tetragonal Y-Ag-Au-Al compound Y$_2$Ag$_3$AuAl$_4$ (P-4m2) was studied in r2SCAN meta-GGA, where its average net Bader charge per Y atom equals 1.72 e, its average net Bader charge per Ag atom equals -2.05 e, its average net Bader charge per Au atom equals -2.11 e and its average net Bader charge per Al atom equals 1.20 e. Within r2SCAN meta-GGA, LaYIrGe2 (C2/m) is found to have an average net Bader charge per La atom of 1.57 e, an average net Bader charge per Y atom of 1.68 e, an average net Bader charge per Ir atom of -1.54 e and an average net Bader charge per Ge atom of -0.86 e.